Within PET-OMat-S+D3(BJ) (machine-learned potential), zinc-blende InP (F-43m) (+2.4% uniaxial strain along [001]) is found to have an energy relative to the unstrained structure of 2.598 meV/atom and a uniaxial stress (tension positive) of 1.372 GPa.

monoclinic ScIn2AlO6 (Cm) (-1% axial strain in the [100] direction) was studied in PBE, where its energy relative to the unstrained structure equals 0.450 meV/atom and its uniaxial stress (tension positive) equals -0.914 GPa.

Within PET-OMat-S (machine-learned potential), L10 NiFe (P4/mmm) ((001) in-plane biaxial strain of +0.5%) is found to have an energy relative to the unstrained structure of 0.361 meV/atom and an average in-plane stress (tensile positive) of 1.021 GPa.

rhombohedral ordered SnSe0.5Te0.5 (R-3m) (+4.5% axial strain in the [1-100] direction) was studied in PET-OMat-S (machine-learned potential), where its energy relative to the unstrained structure equals 6.600 meV/atom and its uniaxial stress (tension positive) equals 1.622 GPa.

tetragonal ordered MgS0.25Te0.75 (P-4m2) (+1.5% biaxial strain parallel to (001), zero out-of-plane strain) was studied in PBE, where its energy relative to the unstrained structure equals 3.541 meV/atom and its average in-plane stress (tensile positive) equals 1.197 GPa.

Within PBE, eta2-AlCu ((100) in-plane biaxial strain of +2.4%) (remark: doubtful) is found to have an energy relative to the unstrained structure of 10.67 meV/atom.

Within PBE, rhombohedral In6PAs4Sb (R3) (+1% axial strain in the [1-100] direction) is found to have an energy relative to the unstrained structure of 0.488 meV/atom and a uniaxial stress (tension positive) of 0.614 GPa.

MgZn4O5 (I-4m2) (-3% biaxial strain in the (100) plane) was studied in SevenNet-0 (machine-learned potential), where its energy relative to the unstrained structure equals 13.84 meV/atom and its average in-plane stress (tensile positive) equals -5.891 GPa.

Within PBEsol, rhombohedral ZrHfGeN (R3m) (+3% axial strain in the [0001] direction) (remark: doubtful) is found to have an energy relative to the unstrained structure of 5.589 meV/atom.

Within PBE+D3(BJ), Si2GeO6 (C222) (+2% biaxial strain in the (010) plane, other dimensions held) is found to have an energy relative to the unstrained structure of 9.867 meV/atom and an average in-plane stress (tensile positive) of 5.264 GPa.

Within PBE, monoclinic ScGa3Al2N6 (Cm) (+0.75% axial strain in the [100] direction) is found to have an energy relative to the unstrained structure of 0.435 meV/atom and a uniaxial stress (tension positive) of 1.659 GPa.

Within LDA, fluoroperovskite cesium calcium fluoride ((001) in-plane biaxial strain of -1%) is found to have an energy relative to the unstrained structure of 1.659 meV/atom and an average in-plane stress (tensile positive) of -1.566 GPa.

monoclinic Ti4Nb4C5 (Cm) (+3.6% biaxial strain parallel to (001), zero out-of-plane strain) was studied in PET-OMat-S (machine-learned potential), where its energy relative to the unstrained structure equals 44.07 meV/atom and its average in-plane stress (tensile positive) equals 13.74 GPa.

2H-ScCuO2 (P63/mmc) (+2.4% biaxial strain in the (10-10) plane) was studied in PET-OMat-S+D3(BJ) (machine-learned potential), where its energy relative to the unstrained structure equals 14.39 meV/atom and its average in-plane stress (tensile positive) equals 7.361 GPa.

K2NaAlF6 (Fm-3m) (+2% biaxial strain in the (111) plane, other dimensions held) was studied in PBEsol, where its energy relative to the unstrained structure equals 3.587 meV/atom and its average in-plane stress (tensile positive) equals 2.027 GPa.

infinite-layer CaCoO2 (P4/mmm) (-0.8% axial strain in the [100] direction) was studied in SevenNet-l3i5 (machine-learned potential), where its energy relative to the unstrained structure equals 0.147 meV/atom and its uniaxial stress (tension positive) equals -0.509 GPa.